Computed values

Calculations on the cubic Ni$_3$SiH (111) surface (Pm$\bar{3}$m, No. 221) (non-spin-polarized) with DFT (r2SCAN) yield an E$_{vac}$ − E$_F$ of 4.91 eV.
With DFT (r2SCAN), we obtain for the tetragonal Ga$_4$PdMn (110) surface (I4/mmm, No. 139) an E$_{vac}$ − E$_F$ of 4.23 eV.
With DFT (r2SCAN), we obtain for the orthorhombic Co$_2$YLuC$_2$ (012) surface (Pmmm, No. 47) an E$_{vac}$ − E$_F$ of 3.06 eV.
With DFT (PBEsol), we obtain for the tetragonal CoAc$_2$N$_2$ (001) surface (I4/mmm, No. 139) an E$_{vac}$ − E$_F$ of 2.96 eV.
With DFT (r2SCAN), we obtain for the tetragonal Ag$_2$Pm$_3$ (111) surface (P4/mmm, No. 123) an E$_{vac}$ − E$_F$ of 2.97 eV.
Calculations on the hexagonal Os$_2$ScBC$_2$ (10$\bar{1}$2) surface (P6$_3$/mmc, No. 194) with DFT (r2SCAN) yield an E$_{vac}$ − E$_F$ of 4.48 eV.
With DFT (r2SCAN), we obtain for the WC-type VN (11$\bar{2}$2) surface (P$\bar{6}$m2, No. 187) an E$_{vac}$ − E$_F$ of 3.28 eV. Measurements on VN (Fm-3m) find a work function of 3.56 eV.
With DFT (r2SCAN), we obtain for the (10-11) surface of Zr3O (R-3) an E$_{vac}$ − E$_F$ of 3.06 eV.
With DFT (r2SCAN), we obtain for the (001) surface of FePd2Te2 (P21/m) an E$_{vac}$ − E$_F$ of 4.65 eV.
Calculations on the hexagonal Be$_2$Nb$_3$TiB$_6$ (10$\bar{1}$1) surface (P6/mmm, No. 191) with DFT (r2SCAN) yield an E$_{vac}$ − E$_F$ of 3.98 eV.
With DFT (r2SCAN), we obtain for the tetragonal Pt$_9$Pd (100) surface (P4/m, No. 83) an E$_{vac}$ − E$_F$ of 5.26 eV.
With DFT (r2SCAN), we obtain for the (10-10) surface of Ba3CrS5 (P63/mcm) an E$_{vac}$ − E$_F$ of 1.93 eV.
Calculations on the (101) surface of InGaGe2Te (Imma) with r2SCAN+rVV10 yield an E$_{vac}$ − E$_F$ of 4.50 eV.
With DFT (PBEsol), we obtain for the monoclinic Pd$_2$CoCa$_2$Si (001) surface (C2/m, No. 12) (non-spin-polarized) an E$_{vac}$ − E$_F$ of 2.73 eV.
Calculations on the (010) surface of RhPdSn (Pnma) with DFT (r2SCAN) yield an E$_{vac}$ − E$_F$ of 4.68 eV.
Calculations on the monoclinic Ga$_7$CuRu$_2$Fe$_2$ (101) surface (C2, No. 5) with DFT (r2SCAN) yield an E$_{vac}$ − E$_F$ of 4.60 eV.
Calculations on the (100) surface of ScFe2 (Fd-3m) with DFT (r2SCAN) yield an E$_{vac}$ − E$_F$ of 3.55 eV.
With DFT (r2SCAN), we obtain for the hexagonal InTiCo$_2$ (11$\bar{2}$2) surface (P6$_3$/mmc, No. 194) an E$_{vac}$ − E$_F$ of 4.22 eV.
With DFT (r2SCAN), we obtain for the tetragonal CrScSr$_2$AsO$_3$ (101) surface (P4/nmm, No. 129) an E$_{vac}$ − E$_F$ of 3.20 eV.
With DFT (r2SCAN), we obtain for the monoclinic RuMnCa$_2$O$_6$ (11$\bar{2}$) surface (P2$_1$/c, No. 14) an E$_{vac}$ − E$_F$ of 5.03 eV.
Calculations on a (111)-oriented surface of Ni2TcB2 (No. 12) (no spin) with DFT (r2SCAN) yield an E$_{vac}$ − E$_F$ of 5.03 eV.
With DFT (PBEsol), we obtain for the orthorhombic Ga$_3$Cu$_5$ (100) surface (Pmm2, No. 25) an E$_{vac}$ − E$_F$ of 4.33 eV.
Calculations on the hexagonal Mn$_3$Nb$_2$Si (10$\bar{1}$0) surface (P6$_3$/mmc, No. 194) with DFT (r2SCAN) yield an E$_{vac}$ − E$_F$ of 4.37 eV.
With DFT (r2SCAN), we obtain for the (102) surface of CdZr2O2 (I4/mmm) an E$_{vac}$ − E$_F$ of 3.88 eV.
Calculations on the L21 VCo$_2$Si (211) surface with DFT (r2SCAN) yield an E$_{vac}$ − E$_F$ of 4.30 eV.
With DFT (r2SCAN), we obtain for the (103) surface of Mo3Mn (P4/nmm) an E$_{vac}$ − E$_F$ of 4.48 eV.
With DFT (PBEsol), we obtain for the cubic AlCu (201) surface (P2$_1$3, No. 198) an E$_{vac}$ − E$_F$ of 4.55 eV.
Calculations on the tetragonal Au$_4$Pd$_2$V$_5$ (110) surface (I4/mmm, No. 139) with DFT (r2SCAN) yield an E$_{vac}$ − E$_F$ of 4.47 eV.
With r2SCAN+rVV10, we obtain for the pyrite-type CuS$_2$ (210) surface an E$_{vac}$ − E$_F$ of 5.42 eV.
With DFT (r2SCAN), we obtain for the orthorhombic Mn$_2$MoC (001) surface (Pnma, No. 62) an E$_{vac}$ − E$_F$ of 4.33 eV.
Calculations on the hexagonal FeMn$_3$NbHf (21$\bar{3}$0) surface (P6$_3$mc, No. 186) with DFT (r2SCAN) yield an E$_{vac}$ − E$_F$ of 3.90 eV.
Calculations on the triclinic Fe$_{13}$Si$_2$ (100) surface (P$\bar{1}$, No. 2) with DFT (r2SCAN) yield an E$_{vac}$ − E$_F$ of 4.13 eV.